Relaxed structures from a DFT study of the reaction La-O-H* + SiH(NMe2)3 → La-O-SiH(NMe2)2* + HNMe2 (next cycle's ligand exchange; following O-H* + LaCp3 → O-La(C5H5)2* + CpH and then O-La(C5H5)2* + H2O → O-La(C5H5)(OH)* + CpH and then O-La(C5H5)(OH)* + H2O → O-La(OH)2* + CpH; the grafted La is bonded to two O and two OH of the surface) on α-cristobalite SiO2(101) with 4.9 single silanols per nm²

They can include metastable forms, forms that only their symmetry keeps from distorting, and reference structures, such as a clean host or a free molecule. Many lattices were held, and may come from another functional. Learned potentials proposed many of the starting structures, and made any amorphous part.

A slab (6 C, 36 H, 1 La, 3 N, 66 O and 33 Si atoms), relaxed in r2SCAN+rVV10 with the first 40 atoms held:
145
Lattice="12.8567 0 0 -2.0524 12.6918 0 0 0 27.5" pbc="T T F"
H 7.08 2.814 6
H 3.353 5.987 6
H -0.375 9.16 6
H 8.755 12.333 6
H 1.73 0.184 6.474
H 10.859 3.357 6.474
H 7.132 6.53 6.474
H 3.405 9.703 6.474
O 5.86 1.102 7.332
O 2.133 4.275 7.332
O 11.262 7.448 7.332
O 7.535 10.621 7.332
Si 6.589 2.542 7.355
Si 2.862 5.715 7.355
Si -0.866 8.888 7.355
Si 8.264 12.061 7.355
Si 2.254 0.294 7.843
O 9.266 0.518 7.774
Si 11.383 3.467 7.843
O 5.539 3.691 7.774
Si 7.656 6.64 7.843
O 1.812 6.864 7.774
Si 3.929 9.813 7.843
O 10.942 10.037 7.774
O 0 2.816 7.898
O 9.129 5.989 7.898
O 5.402 9.162 7.898
O 1.675 12.335 7.898
Si 5.232 0.017 8.345
O 2.383 1.84 8.29
Si 1.505 3.19 8.345
O 11.512 5.013 8.29
Si 10.634 6.363 8.345
O 7.785 8.186 8.29
Si 6.907 9.536 8.345
O 4.058 11.358 8.29
O 7.806 2.577 8.414
O 4.078 5.75 8.414
O 0.351 8.923 8.414
O 9.48 12.096 8.414
Si 5.378 4.896 8.848
Si 1.65 8.065 8.846
Si 9.104 1.718 8.854
O 10.408 2.674 8.867
O 6.683 5.848 8.867
O 2.955 9.016 8.866
Si 10.775 11.236 8.853
O -0.776 12.189 8.867
O 5.305 0.669 9.816
O 10.683 6.992 9.827
O 6.917 10.189 9.824
O 1.523 3.782 9.856
O 1.447 7.453 10.325
O 10.534 10.653 10.34
O 8.901 1.153 10.355
O 5.172 4.348 10.353
O 1.747 11.666 11.115
Si 4.576 0.39 11.223
O 9.236 5.317 11.247
O 5.519 8.501 11.249
O 0.081 2.124 11.304
Si 0.906 3.524 11.329
Si 10.042 6.726 11.275
Si 6.298 9.926 11.286
O 3.594 1.621 11.558
O 9.01 7.919 11.615
O -0.087 4.748 11.703
O 5.279 11.102 11.705
Si 1.97 7.694 11.836
Si 9.376 1.332 11.892
Si 5.677 4.521 11.875
Si 11.09 10.813 11.854
O 3.44 7.051 12.045
O -0.29 10.185 11.96
O 10.834 0.676 12.112
O 7.152 3.884 12.071
O 2.113 9.26 12.173
O 9.517 2.892 12.309
O 5.81 6.075 12.324
Si 1.24 10.632 12.28
O -1.687 12.369 12.282
O 5.694 0.359 12.411
Si 12.38 1.056 12.395
Si 8.695 4.276 12.364
O 11.198 6.719 12.4
Si 4.969 7.453 12.358
O 7.489 9.918 12.381
O 2.053 3.482 12.474
Si 3.41 2.645 12.824
O 4.675 3.706 12.845
Si -0.304 5.92 12.804
O 0.947 6.943 12.837
Si 8.797 9.047 12.758
O 8.286 0.612 12.85
O 10.098 9.998 12.852
Si 5.007 12.218 12.857
O 1.444 11.299 13.703
O 5.213 8.104 13.842
O 12.505 1.681 13.892
O 8.933 4.887 13.856
H 8.742 5.821 14.009
H 4.913 9.016 13.967
H 0.495 2.089 14.112
O 3.382 1.874 14.208
O 8.526 8.302 14.188
H 5.869 2.768 14.275
O -0.45 5.34 14.312
O 4.654 11.671 14.302
H 7.589 8.276 14.423
H 7.168 1.953 14.451
H 11.601 4.84 14.485
O 6.293 2.097 14.838
H 2.435 9.003 14.785
La 4.618 0.045 14.95
H -0.038 9.637 14.966
H -0.912 12.072 15.006
H 1.913 7.49 15.552
H 11.242 8.049 15.723
C 2.441 8.439 15.722
H 1.697 0.821 15.862
H 3.479 8.209 15.984
C -0.647 12.464 15.991
H 4.355 11.036 16.184
Si 0.265 9.956 16.366
N 0.478 11.694 16.555
H -1.534 12.429 16.638
C 11.012 8.248 16.772
H 9.94 8.475 16.838
N 1.826 9.245 16.793
O 3.641 11.267 16.803
H 3.013 10.475 16.853
H 11.204 7.328 17.343
N -1.054 9.365 17.272
H 3.452 0.561 17.661
C 0.922 12.271 17.823
H 1.333 7.587 18.052
C 1.883 8.539 18.075
H 2.927 8.324 18.332
H 1.654 11.629 18.315
H 0.086 12.459 18.51
C -1.359 9.693 18.647
H 10.444 9.986 18.756
H 1.46 9.154 18.874
H -0.745 10.523 19.001
H -1.185 8.838 19.32

A slab (6 C, 36 H, 1 La, 3 N, 66 O and 33 Si atoms), relaxed in r2SCAN+rVV10 with the first 40 atoms held:
145
Lattice="12.8567 0 0 -2.0524 12.6918 0 0 0 27.5" pbc="T T F"
H 7.08 2.814 6
H 3.353 5.987 6
H -0.375 9.16 6
H 8.755 12.333 6
H 1.73 0.184 6.474
H 10.859 3.357 6.474
H 7.132 6.53 6.474
H 3.405 9.703 6.474
O 5.86 1.102 7.332
O 2.133 4.275 7.332
O 11.262 7.448 7.332
O 7.535 10.621 7.332
Si 6.589 2.542 7.355
Si 2.862 5.715 7.355
Si -0.866 8.888 7.355
Si 8.264 12.061 7.355
Si 2.254 0.294 7.843
O 9.266 0.518 7.774
Si 11.383 3.467 7.843
O 5.539 3.691 7.774
Si 7.656 6.64 7.843
O 1.812 6.864 7.774
Si 3.929 9.813 7.843
O 10.942 10.037 7.774
O 0 2.816 7.898
O 9.129 5.989 7.898
O 5.402 9.162 7.898
O 1.675 12.335 7.898
Si 5.232 0.017 8.345
O 2.383 1.84 8.29
Si 1.505 3.19 8.345
O 11.512 5.013 8.29
Si 10.634 6.363 8.345
O 7.785 8.186 8.29
Si 6.907 9.536 8.345
O 4.058 11.358 8.29
O 7.806 2.577 8.414
O 4.078 5.75 8.414
O 0.351 8.923 8.414
O 9.48 12.096 8.414
Si 9.107 1.722 8.845
Si 5.381 4.894 8.846
Si 10.773 11.237 8.847
O 10.409 2.676 8.865
O 6.68 5.854 8.863
Si 1.65 8.065 8.854
O 2.955 9.019 8.867
O -0.774 12.186 8.87
O 5.293 0.635 9.841
O 10.686 7.015 9.818
O 6.892 10.179 9.834
O 1.535 3.773 9.853
O 8.918 1.145 10.34
O 5.214 4.296 10.33
O 1.454 7.477 10.347
O 10.492 10.652 10.325
O 9.234 5.318 11.186
O 1.728 11.664 11.177
Si 4.56 0.387 11.255
O 0.081 2.128 11.324
Si 0.908 3.524 11.32
Si 10.015 6.735 11.25
O 5.462 8.534 11.29
Si 6.27 9.932 11.301
O 3.597 1.629 11.597
O -0.1 4.753 11.636
O 8.977 7.919 11.596
O 5.268 11.137 11.712
Si 11.053 10.796 11.832
Si 9.421 1.368 11.86
Si 5.697 4.533 11.856
Si 1.94 7.696 11.878
O -0.338 10.139 11.907
O 10.862 0.689 12.103
O 7.173 3.914 12.11
O 3.405 7.058 12.109
O 9.578 2.931 12.24
O 5.825 6.105 12.2
O 2.056 9.261 12.249
Si 8.718 4.295 12.337
Si 1.164 10.618 12.304
O -1.666 12.347 12.27
Si 12.414 1.04 12.41
O 11.164 6.729 12.389
Si 4.944 7.446 12.382
O 7.462 9.925 12.395
O 5.667 0.341 12.476
O 2.052 3.53 12.461
O 8.31 0.673 12.81
Si 3.419 2.716 12.821
O 4.646 3.785 12.806
Si -0.354 5.893 12.753
O 0.892 6.918 12.844
Si 8.763 9.035 12.751
O 10.05 10.014 12.842
Si 5.049 12.297 12.807
O 1.227 11.313 13.735
O 8.946 5.002 13.797
O -0.236 1.637 13.907
O 5.1 8.036 13.888
H 9.863 4.984 14.111
O 3.393 1.973 14.224
O -0.699 5.193 14.19
H 8.658 7.357 14.216
H 5.997 8.239 14.183
O 8.446 8.299 14.171
O 4.842 11.716 14.311
H -0.276 4.342 14.361
H 0.405 1.151 14.457
H -0.152 11.963 14.56
La 4.402 0.161 15.037
H 4.954 12.414 15.042
H 1.789 9.366 15.303
H 3.518 9.737 15.279
O -0.476 12.528 15.31
C 2.665 9.53 15.932
H -0.917 11.905 15.901
O 6.36 0.833 16.005
H 6.955 1.553 16.223
H 2.89 8.61 16.49
H -0.072 10.106 16.698
N 2.433 10.669 16.855
H 4.498 11.04 17.13
H 2.684 1.131 17.349
H -0.039 7.89 17.595
Si 0.92 10.506 17.731
C 3.615 10.808 17.73
H 4.312 0.473 17.76
C 3.28 0.595 18.108
H 3.804 9.875 18.281
H 3.476 11.614 18.452
N 0.644 12.017 18.496
C 0.373 7.936 18.605
H 1.197 7.211 18.667
H 0.719 0.06 18.775
N 0.821 9.281 18.913
H 3.347 1.258 18.98
H -0.408 7.613 19.307
C -0.554 12.183 19.304
H -0.966 11.207 19.571
H 1.728 0.029 20.233
C 1.358 9.416 20.252
H 2.229 8.763 20.412
H 1.665 10.447 20.436
H 0.602 9.146 21.004

A slab (17 H, 1 La, 66 O and 32 Si atoms), relaxed in r2SCAN+rVV10 with the first 40 atoms held:
116
Lattice="12.8567 0 0 -2.0524 12.6918 0 0 0 27.5" pbc="T T F"
H 7.08 2.814 6
H 3.353 5.987 6
H -0.375 9.16 6
H 8.755 12.333 6
H 1.73 0.184 6.474
H 10.859 3.357 6.474
H 7.132 6.53 6.474
H 3.405 9.703 6.474
O 5.86 1.102 7.332
O 2.133 4.275 7.332
O 11.262 7.448 7.332
O 7.535 10.621 7.332
Si 6.589 2.542 7.355
Si 2.862 5.715 7.355
Si -0.866 8.888 7.355
Si 8.264 12.061 7.355
Si 2.254 0.294 7.843
O 9.266 0.518 7.774
Si 11.383 3.467 7.843
O 5.539 3.691 7.774
Si 7.656 6.64 7.843
O 1.812 6.864 7.774
Si 3.929 9.813 7.843
O 10.942 10.037 7.774
O 0 2.816 7.898
O 9.129 5.989 7.898
O 5.402 9.162 7.898
O 1.675 12.335 7.898
Si 5.232 0.017 8.345
O 2.383 1.84 8.29
Si 1.505 3.19 8.345
O 11.512 5.013 8.29
Si 10.634 6.363 8.345
O 7.785 8.186 8.29
Si 6.907 9.536 8.345
O 4.058 11.358 8.29
O 7.806 2.577 8.414
O 4.078 5.75 8.414
O 0.351 8.923 8.414
O 9.48 12.096 8.414
Si 5.377 4.896 8.846
Si 1.649 8.066 8.85
Si 9.105 1.72 8.85
O 10.408 2.675 8.867
O 6.682 5.848 8.867
O 2.956 9.018 8.865
Si 10.777 11.235 8.856
O -0.775 12.19 8.866
O 5.299 0.644 9.827
O 10.687 6.993 9.825
O 6.908 10.184 9.828
O 1.527 3.788 9.852
O 8.9 1.155 10.35
O 5.168 4.34 10.347
O 1.442 7.48 10.337
O 10.553 10.651 10.345
Si 4.559 0.394 11.231
O 9.191 5.36 11.242
O 1.719 11.679 11.195
O 0.073 2.142 11.299
Si 0.894 3.543 11.32
Si 10.031 6.749 11.27
O 5.479 8.528 11.267
Si 6.283 9.936 11.291
O 3.598 1.648 11.54
O 9.021 7.966 11.588
O -0.098 4.771 11.671
O 5.284 11.138 11.702
Si 9.385 1.369 11.878
Si 5.672 4.534 11.867
Si 1.948 7.708 11.857
Si 11.081 10.831 11.869
O 3.417 7.055 12.05
O -0.307 10.193 12.026
O 10.832 0.702 12.111
O 7.14 3.888 12.076
O 2.098 9.271 12.223
O 9.522 2.931 12.276
O 5.802 6.091 12.295
O -1.683 12.395 12.259
O 5.68 0.37 12.426
Si 12.381 1.074 12.393
Si 8.681 4.304 12.359
O 11.174 6.713 12.406
Si 4.944 7.458 12.364
O 7.464 9.924 12.394
Si 1.218 10.634 12.36
O 2.046 3.504 12.463
O 8.282 0.668 12.841
Si 3.4 2.672 12.801
O 4.666 3.727 12.845
Si -0.322 5.917 12.802
O 0.917 6.951 12.839
Si 8.787 9.063 12.755
Si 5.025 12.26 12.842
O 10.063 10.043 12.858
O 1.424 11.301 13.794
O 12.497 1.694 13.89
O 8.911 4.894 13.857
O 5.194 8.073 13.86
H 8.793 5.839 14.018
H 4.816 8.944 14.034
O 3.379 1.874 14.177
H 0.515 1.976 14.181
H 5.872 2.835 14.22
O 8.525 8.281 14.165
O -0.448 5.294 14.289
O 4.685 11.741 14.305
H 7.173 2.018 14.387
H 7.593 8.255 14.418
H 11.649 4.726 14.453
O 6.291 2.145 14.766
La 4.65 0.118 14.879
H 4.657 11.541 16.054
O 4.03 11.756 16.787
H 4.326 11.323 17.59

A slab (4 C, 29 H, 1 La, 2 N, 66 O and 33 Si atoms), relaxed in r2SCAN+rVV10 with the first 40 atoms held:
135
Lattice="12.8567 0 0 -2.0524 12.6918 0 0 0 27.5" pbc="T T F"
H 7.08 2.814 6
H 3.353 5.987 6
H -0.375 9.16 6
H 8.755 12.333 6
H 1.73 0.184 6.474
H 10.859 3.357 6.474
H 7.132 6.53 6.474
H 3.405 9.703 6.474
O 5.86 1.102 7.332
O 2.133 4.275 7.332
O 11.262 7.448 7.332
O 7.535 10.621 7.332
Si 6.589 2.542 7.355
Si 2.862 5.715 7.355
Si -0.866 8.888 7.355
Si 8.264 12.061 7.355
Si 2.254 0.294 7.843
O 9.266 0.518 7.774
Si 11.383 3.467 7.843
O 5.539 3.691 7.774
Si 7.656 6.64 7.843
O 1.812 6.864 7.774
Si 3.929 9.813 7.843
O 10.942 10.037 7.774
O 0 2.816 7.898
O 9.129 5.989 7.898
O 5.402 9.162 7.898
O 1.675 12.335 7.898
Si 5.232 0.017 8.345
O 2.383 1.84 8.29
Si 1.505 3.19 8.345
O 11.512 5.013 8.29
Si 10.634 6.363 8.345
O 7.785 8.186 8.29
Si 6.907 9.536 8.345
O 4.058 11.358 8.29
O 7.806 2.577 8.414
O 4.078 5.75 8.414
O 0.351 8.923 8.414
O 9.48 12.096 8.414
Si 9.109 1.722 8.844
Si 5.381 4.892 8.849
Si 10.774 11.237 8.848
O 10.408 2.679 8.864
O 6.678 5.854 8.861
Si 1.65 8.063 8.853
O 2.952 9.02 8.867
O -0.774 12.186 8.869
O 5.267 0.642 9.83
O 10.673 7.033 9.81
O 6.878 10.179 9.834
O 1.549 3.783 9.852
O 8.942 1.138 10.338
O 5.221 4.289 10.333
O 1.451 7.466 10.341
O 10.51 10.65 10.329
O 9.199 5.346 11.155
Si 9.993 6.756 11.237
O 1.717 11.7 11.237
Si 4.55 0.433 11.256
O 0.093 2.127 11.283
Si 0.917 3.528 11.316
O 5.438 8.565 11.311
Si 6.239 9.97 11.305
O 3.567 1.666 11.562
O -0.104 4.748 11.632
O 8.967 7.948 11.599
O 5.258 11.189 11.706
Si 11.045 10.817 11.845
Si 9.416 1.384 11.863
Si 5.684 4.535 11.866
Si 1.936 7.679 11.873
O -0.348 10.153 11.96
O 7.164 3.931 12.145
O 3.4 7.054 12.113
O 10.864 0.728 12.159
O 9.572 2.956 12.209
O 5.815 6.113 12.18
O 2.045 9.25 12.229
Si 8.714 4.32 12.317
Si 1.168 10.602 12.298
O -1.667 12.373 12.251
O 5.683 0.446 12.427
Si 12.425 1.067 12.392
O 11.15 6.735 12.367
Si 4.938 7.455 12.389
O 7.442 9.962 12.396
O 2.026 3.51 12.495
Si -0.373 5.896 12.737
Si 8.74 9.068 12.745
O 8.319 0.689 12.815
Si 3.412 2.695 12.84
O 4.631 3.784 12.816
O 0.88 6.911 12.835
O 10.024 10.05 12.844
Si 5.015 12.336 12.833
O 1.299 11.31 13.74
O 8.998 5.041 13.761
O -0.219 1.681 13.892
O 5.105 8.015 13.901
H 9.928 5.03 14.044
H 0.695 1.659 14.21
O 3.395 1.911 14.218
O -0.757 5.209 14.173
H 6.007 8.193 14.196
O 8.405 8.347 14.17
H 8.69 7.429 14.263
O 4.737 11.89 14.331
H -0.295 4.393 14.395
H 1.133 10.972 14.69
H 8.167 12.086 14.774
H 9.885 1.103 15.135
La 4.763 0.26 15.167
H 5.894 12.277 15.336
C 9.952 0.104 15.562
H 7.975 4.113 15.606
H 6.99 10.343 16.036
N 6.589 12.415 16.141
H 6.548 3.268 16.234
O 1.416 11.375 16.17
H 10.722 0.088 16.336
H 10.301 3.271 16.473
C 7.546 3.628 16.487
C 6.656 11.075 16.775
O 6.23 0.824 16.857
N 8.377 2.521 16.939
H 1.4 10.765 16.908
H 5.661 10.797 17.128
Si 7.756 0.973 17.235
C 9.713 2.918 17.334
H 7.442 4.384 17.279
H 7.35 11.095 17.616
H 10.253 2.079 17.782
H 9.686 3.728 18.075
H 8.185 0.472 18.566

A slab (4 C, 29 H, 1 La, 2 N, 66 O and 33 Si atoms), relaxed in r2SCAN+rVV10 with the first 40 atoms held:
135
Lattice="12.8567 0 0 -2.0524 12.6918 0 0 0 27.5" pbc="T T F"
H 7.08 2.814 6
H 3.353 5.987 6
H -0.375 9.16 6
H 8.755 12.333 6
H 1.73 0.184 6.474
H 10.859 3.357 6.474
H 7.132 6.53 6.474
H 3.405 9.703 6.474
O 5.86 1.102 7.332
O 2.133 4.275 7.332
O 11.262 7.448 7.332
O 7.535 10.621 7.332
Si 6.589 2.542 7.355
Si 2.862 5.715 7.355
Si -0.866 8.888 7.355
Si 8.264 12.061 7.355
Si 2.254 0.294 7.843
O 9.266 0.518 7.774
Si 11.383 3.467 7.843
O 5.539 3.691 7.774
Si 7.656 6.64 7.843
O 1.812 6.864 7.774
Si 3.929 9.813 7.843
O 10.942 10.037 7.774
O 0 2.816 7.898
O 9.129 5.989 7.898
O 5.402 9.162 7.898
O 1.675 12.335 7.898
Si 5.232 0.017 8.345
O 2.383 1.84 8.29
Si 1.505 3.19 8.345
O 11.512 5.013 8.29
Si 10.634 6.363 8.345
O 7.785 8.186 8.29
Si 6.907 9.536 8.345
O 4.058 11.358 8.29
O 7.806 2.577 8.414
O 4.078 5.75 8.414
O 0.351 8.923 8.414
O 9.48 12.096 8.414
Si 9.11 1.723 8.844
Si 5.38 4.892 8.85
Si 10.776 11.237 8.849
O 10.408 2.68 8.863
O 6.679 5.852 8.862
Si 1.65 8.064 8.854
O 2.952 9.021 8.867
O -0.774 12.188 8.868
O 5.265 0.639 9.831
O 1.544 3.798 9.844
O 10.659 7.015 9.82
O 6.882 10.18 9.832
O 8.95 1.137 10.338
O 5.211 4.289 10.332
O 1.449 7.482 10.347
O 10.534 10.649 10.334
O 9.174 5.358 11.21
Si 4.546 0.447 11.258
O 0.07 2.153 11.267
Si 0.895 3.553 11.3
Si 9.98 6.762 11.255
O 5.437 8.559 11.301
Si 6.227 9.969 11.294
O 1.71 11.716 11.265
O 3.562 1.685 11.545
O -0.123 4.776 11.61
O 8.968 7.971 11.603
O 5.228 11.181 11.671
Si 9.411 1.384 11.867
Si 5.667 4.536 11.867
Si 1.929 7.691 11.882
Si 11.047 10.839 11.855
O -0.347 10.182 12.025
O 7.139 3.918 12.148
O 3.393 7.064 12.118
O 10.865 0.748 12.181
O 9.546 2.955 12.22
O 5.804 6.113 12.178
O -1.665 12.401 12.235
O 2.039 9.26 12.252
Si 1.177 10.62 12.335
O 5.688 0.467 12.425
Si 12.428 1.093 12.387
Si 8.684 4.314 12.355
O 11.137 6.748 12.386
Si 4.934 7.458 12.387
O 7.423 9.977 12.392
O 2.003 3.535 12.476
Si -0.384 5.905 12.739
Si 8.73 9.094 12.743
O 8.325 0.649 12.802
Si 3.382 2.714 12.819
O 4.605 3.795 12.815
O 0.87 6.921 12.838
O 10.007 10.086 12.844
Si 5.006 12.315 12.813
O 8.936 5.001 13.818
O 1.35 11.345 13.772
O -0.186 1.708 13.883
O 5.102 8.024 13.896
H 9.858 4.983 14.118
H 0.737 1.688 14.18
O 3.336 1.919 14.19
O -0.741 5.195 14.168
H 5.999 8.228 14.187
O 8.4 8.383 14.175
H 8.679 7.465 14.278
O 4.725 11.847 14.303
H -0.283 4.369 14.36
H 10.233 0.211 14.666
H 1.235 11.001 14.701
La 4.843 0.403 15.129
H 8.687 2.191 15.063
H 5.97 12.118 15.275
H 8.256 11.279 15.388
C 8.033 12.331 15.581
N 6.632 12.472 16.035
Si 8.107 1.555 16.263
O 1.655 11.534 16.276
H 10.76 0.015 16.355
O 6.537 1.402 16.377
H 10.539 2.862 16.469
H 6.577 10.6 17.014
H 1.522 10.964 17.033
C 6.368 11.649 17.235
C 10.209 2.834 17.511
H 5.32 11.758 17.519
N 8.91 2.197 17.613
H 10.172 3.867 17.884
H 10.972 2.296 18.092
H 7.005 11.986 18.055
H 7.364 1.731 18.942
C 8.362 2.174 18.953
H 8.276 3.191 19.36
H 8.996 1.595 19.642

A slab (4 C, 29 H, 1 La, 2 N, 66 O and 33 Si atoms), relaxed in r2SCAN+rVV10 with the first 40 atoms held:
135
Lattice="12.8567 0 0 -2.0524 12.6918 0 0 0 27.5" pbc="T T F"
H 7.08 2.814 6
H 3.353 5.987 6
H -0.375 9.16 6
H 8.755 12.333 6
H 1.73 0.184 6.474
H 10.859 3.357 6.474
H 7.132 6.53 6.474
H 3.405 9.703 6.474
O 5.86 1.102 7.332
O 2.133 4.275 7.332
O 11.262 7.448 7.332
O 7.535 10.621 7.332
Si 6.589 2.542 7.355
Si 2.862 5.715 7.355
Si -0.866 8.888 7.355
Si 8.264 12.061 7.355
Si 2.254 0.294 7.843
O 9.266 0.518 7.774
Si 11.383 3.467 7.843
O 5.539 3.691 7.774
Si 7.656 6.64 7.843
O 1.812 6.864 7.774
Si 3.929 9.813 7.843
O 10.942 10.037 7.774
O 0 2.816 7.898
O 9.129 5.989 7.898
O 5.402 9.162 7.898
O 1.675 12.335 7.898
Si 5.232 0.017 8.345
O 2.383 1.84 8.29
Si 1.505 3.19 8.345
O 11.512 5.013 8.29
Si 10.634 6.363 8.345
O 7.785 8.186 8.29
Si 6.907 9.536 8.345
O 4.058 11.358 8.29
O 7.806 2.577 8.414
O 4.078 5.75 8.414
O 0.351 8.923 8.414
O 9.48 12.096 8.414
Si 9.109 1.723 8.844
Si 5.38 4.892 8.848
Si 10.775 11.237 8.848
O 10.408 2.68 8.863
O 6.678 5.853 8.861
Si 1.65 8.064 8.853
O 2.952 9.021 8.866
O -0.774 12.187 8.868
O 5.265 0.642 9.83
O 1.543 3.79 9.849
O 10.666 7.021 9.816
O 6.886 10.18 9.832
O 8.944 1.138 10.337
O 5.21 4.288 10.33
O 1.452 7.476 10.344
O 10.524 10.646 10.33
O 9.19 5.353 11.194
Si 9.988 6.759 11.248
Si 4.547 0.445 11.257
O 0.076 2.146 11.279
Si 0.902 3.545 11.31
O 5.436 8.567 11.303
Si 6.235 9.973 11.297
O 1.71 11.715 11.253
O 3.566 1.682 11.554
O -0.113 4.77 11.623
O 8.967 7.962 11.593
O 5.248 11.193 11.676
Si 11.046 10.829 11.849
Si 9.412 1.385 11.864
Si 5.675 4.538 11.86
Si 1.935 7.69 11.876
O -0.347 10.17 11.996
O 7.149 3.921 12.132
O 3.399 7.065 12.116
O 10.861 0.735 12.166
O 9.558 2.955 12.218
O 5.813 6.117 12.168
O 2.045 9.261 12.236
O -1.667 12.389 12.237
Si 8.694 4.314 12.343
Si 1.173 10.614 12.317
O 5.686 0.459 12.425
Si 12.423 1.08 12.39
O 11.145 6.751 12.378
Si 4.94 7.459 12.385
O 7.432 9.971 12.395
O 2.012 3.525 12.486
Si -0.378 5.909 12.741
Si 8.736 9.081 12.739
O 8.316 0.677 12.808
Si 3.397 2.712 12.83
O 4.615 3.8 12.812
O 0.877 6.924 12.836
O 10.015 10.068 12.843
Si 5.012 12.326 12.816
O 8.94 5.007 13.804
O 1.328 11.33 13.758
O -0.208 1.686 13.891
O 5.116 8.019 13.896
H 9.858 4.988 14.114
H 0.711 1.673 14.197
O 3.372 1.925 14.205
O -0.747 5.219 14.175
H 6.021 8.187 14.189
O 8.404 8.358 14.165
H 8.682 7.438 14.26
O 4.728 11.849 14.302
H -0.274 4.413 14.406
H 1.195 10.985 14.693
H 8.155 12.269 14.696
La 4.818 0.335 15.137
H 9.596 1.152 15.238
H 5.88 12.069 15.344
C 9.853 0.143 15.561
H 7.362 10.241 15.725
N 6.602 12.173 16.132
O 1.578 11.45 16.231
H 10.643 0.196 16.313
C 6.916 10.788 16.559
O 6.399 0.946 16.708
H 5.996 10.288 16.864
H 1.384 10.895 16.987
Si 7.745 0.527 17.417
H 7.615 10.804 17.397
H 8.754 1.574 17.693
H 3.596 11.611 18.296
N 5.501 12.3 18.833
H 4.64 10.371 19.028
C 4.359 11.436 19.057
H 9.415 0.165 19.623
C 6.543 12.163 19.828
H 6.958 11.143 19.854
H 3.911 11.632 20.041
H 6.156 12.387 20.832

A slab (4 C, 29 H, 1 La, 2 N, 66 O and 33 Si atoms), relaxed in r2SCAN+rVV10 with the first 40 atoms held:
135
Lattice="12.8567 0 0 -2.0524 12.6918 0 0 0 27.5" pbc="T T F"
H 7.08 2.814 6
H 3.353 5.987 6
H -0.375 9.16 6
H 8.755 12.333 6
H 1.73 0.184 6.474
H 10.859 3.357 6.474
H 7.132 6.53 6.474
H 3.405 9.703 6.474
O 5.86 1.102 7.332
O 2.133 4.275 7.332
O 11.262 7.448 7.332
O 7.535 10.621 7.332
Si 6.589 2.542 7.355
Si 2.862 5.715 7.355
Si -0.866 8.888 7.355
Si 8.264 12.061 7.355
Si 2.254 0.294 7.843
O 9.266 0.518 7.774
Si 11.383 3.467 7.843
O 5.539 3.691 7.774
Si 7.656 6.64 7.843
O 1.812 6.864 7.774
Si 3.929 9.813 7.843
O 10.942 10.037 7.774
O 0 2.816 7.898
O 9.129 5.989 7.898
O 5.402 9.162 7.898
O 1.675 12.335 7.898
Si 5.232 0.017 8.345
O 2.383 1.84 8.29
Si 1.505 3.19 8.345
O 11.512 5.013 8.29
Si 10.634 6.363 8.345
O 7.785 8.186 8.29
Si 6.907 9.536 8.345
O 4.058 11.358 8.29
O 7.806 2.577 8.414
O 4.078 5.75 8.414
O 0.351 8.923 8.414
O 9.48 12.096 8.414
Si 9.111 1.725 8.85
Si 5.373 4.893 8.842
O 10.411 2.678 8.865
O 6.68 5.845 8.866
Si 1.652 8.063 8.852
O 2.952 9.026 8.867
Si 10.776 11.236 8.852
O -0.772 12.186 8.869
O 5.281 0.617 9.848
O 1.54 3.831 9.824
O 10.683 6.978 9.834
O 6.889 10.179 9.836
O 5.122 4.286 10.309
O 1.474 7.467 10.34
O 10.534 10.655 10.34
O 8.951 1.171 10.36
O 0.138 2.118 11.218
O 1.721 11.673 11.25
Si 4.556 0.399 11.267
Si 0.895 3.556 11.275
O 9.22 5.324 11.268
Si 10.035 6.72 11.287
O 5.487 8.488 11.266
Si 6.266 9.901 11.299
O 3.582 1.631 11.585
O -0.152 4.736 11.624
O 9.019 7.942 11.592
O 5.237 11.087 11.724
Si 5.663 4.479 11.817
Si 9.442 1.397 11.887
O 7.129 3.817 11.943
Si 1.956 7.662 11.875
Si 11.047 10.823 11.866
O -0.346 10.157 12.02
O 3.428 7.05 12.116
O 10.907 0.78 12.158
O 5.826 6.043 12.187
O 2.058 9.235 12.243
O 9.506 2.941 12.336
Si 1.18 10.581 12.321
O -1.653 12.381 12.262
Si 12.476 1.099 12.37
O 2.039 3.569 12.411
Si 8.615 4.3 12.372
O 11.185 6.719 12.421
Si 4.978 7.405 12.372
O 7.448 9.912 12.405
O 5.694 0.366 12.458
O 8.385 0.568 12.799
Si 3.367 2.716 12.804
O 4.638 3.737 12.814
Si -0.341 5.861 12.784
O 0.906 6.894 12.824
Si 8.766 9.034 12.756
Si 5.05 12.3 12.765
O 10.019 10.057 12.856
O -0.117 1.779 13.83
O 8.672 5.057 13.798
O 1.375 11.308 13.759
O 5.197 8.004 13.866
H 0.807 1.791 14.126
O 3.217 1.966 14.195
O -0.503 5.167 14.236
H 8.719 7.345 14.208
H 6.116 8.091 14.154
O 8.434 8.27 14.157
H 6.91 2.305 14.326
H -0.499 4.204 14.265
O 4.745 11.829 14.317
H 8.266 4.616 14.615
H 1.095 11.01 14.664
H 10.401 1.357 14.841
H 5.662 4.424 14.946
H 5.497 11.595 14.875
H 9.92 3.038 15.122
La 4.606 0.474 15.226
C 10.022 2.058 15.596
H 6.458 5.884 15.553
Si 7.265 2.349 15.79
C 6.217 4.841 15.79
N 7.447 4.074 16.021
H 7.153 12.234 15.994
N 8.761 1.61 16.153
O 1.339 11.637 16.279
H 10.793 2.138 16.376
O 6.058 1.595 16.533
C 8.85 0.289 16.732
H 5.561 4.831 16.671
H 8.515 5.618 16.974
H 0.987 11.219 17.066
H 5.83 12.673 17.131
C 8.191 4.589 17.171
H 9.076 3.977 17.351
H 9.577 0.266 17.556
H 7.58 4.594 18.084
